DFT results

When H_i in an a-HfO2 stack between TiN(001) electrodes with 5.2 O/nm² in excess (9.9 Å from the electrode's outer plane at interface 1, in the amorphous HfO2, 8.6×10¹³ per cm²) is calculated with r²SCAN (remark: one site in one model; includes a wider rearrangement of the stack; only one void was searched; not checked against measurements), the formation energy at the electrode's Fermi level (against H2 molecules) is -0.50 eV.